Simulation summary

amorphous InGaZnO4 (cooled at 3 K/ps), O atom (bonded to 2 In and 1 Ga; to 1 In and 1 Ga without the defect; 3.40 Å from the defect) at an O vacancy holding one H (charge -1; as H on metal; the missing O was bonded to 2 In, 1 Ga and 1 Zn; nearest metals Zn at 1.7 Å, Ga at 1.7 Å, In at 2.0 Å, In at 2.3 Å and Zn at 3.2 Å) by r²SCAN (remark: not checked against measurements; a learned potential made the glass; it may ionize in a larger cell; metals trap two of the electrons, and in HSE06 such forms are almost never as stable as charge +1; without the cell's charged background, about 0.2 eV higher per unit of positive charge; with the core hole its sign may differ) → initial-state O 1s binding energy relative to the average for oxygen in the defect-free film -0.23 eV, change in the atom's initial-state O 1s binding energy on introducing the defect 0.42 eV